{"formula": "Mg4Pt2PdAu", "sg": "R-3m", "case": "(10-10) surface, 6.5 Å film", "xc": "HSE06", "electronic density of states near the Fermi level (within about 0.2 eV) [states/eV per atom]": 0.265}
{"formula": "CrCo5", "case": "thin (100)-oriented layer, ~7 Å thick ({110} of the parent cubic lattice), outermost Co replaced by Rh", "xc": "BEEF-vdW", "remark": "doubtful", "electronic density of states near the Fermi level (within about 0.2 eV) [states/eV per atom]": 1.316, "spin polarisation of the electronic states near the Fermi level [%]": -40.30, "highest spin moment of any atom [μ_B]": 1.471}
{"formula": "Sr2Au2Bi", "case": "(110) film, about 14 Å thick (on the ordered crystal's own axes)", "xc": "PBEsol", "remark": "doubtful", "work function [eV]": 2.66}
{"formula": "Mn8GaGe3", "sg": "Amm2", "xc": "HSE06", "magnetic moment per atom [Bohr magnetons per atom]": 2.67}
{"formula": "Y2ScIn3Se6", "sg": "C2/m", "case": "Cd substituting for In (site 2 of 2), 1 in 12", "xc": "HSE06", "calculated maximum bandgap in the neighbourhood of the Fermi energy [eV]": 0.522, "highest spin moment of any atom [μ_B]": 0.301}
{"formula": "Pt7ZnSi2", "sg": "I4/mmm", "case": "(100) surface, 7.9 Å film", "xc": "optPBE-vdW", "remark": "doubtful: it includes the strain energy of another functional's geometry", "surface formation energy [J/m²]": 1.74}
{"formula": "ScIrAl2", "sg": "Cmcm", "xc": "SevenNet-0 (machine-learned potential)", "lowest zone-centre optic mode frequency (negative when imaginary) [cm^-1]": 57.46}
{"formula": "La2Pt2SbP", "sg": "P3m1", "case": "neutral Sb vacancy (V_Sb), relative to the pure elements, supercell of 24 atoms", "xc": "vdW-DF3-opt1", "remark": "doubtful: it includes the strain energy of another functional's geometry", "formation enthalpy [eV]": 1.98}
{"formula": "MgY3Ir2", "sg": "P4/mmm", "xc": "r²SCAN", "volume per atom [Å³/atom]": 22.5}
{"formula": "Sr5Pb3F", "sg": "Fmmm", "xc": "r²SCAN", "a-axis length [Å]": 12.34, "length of lattice vector b [Å]": 12.34, "lattice parameter c [Å]": 15.95}
{"formula": "Rh6Al6SiGe2", "sg": "R-3", "xc": "r²SCAN", "ΔHf [eV atom⁻¹]": -0.77}
{"formula": "Zn4P6N12Se", "sg": "I-43m", "case": "neutral Se on the P site (Se_P), relative to the pure elements, supercell of 46 atoms", "xc": "HSE06", "formation enthalpy [eV]": 8.13}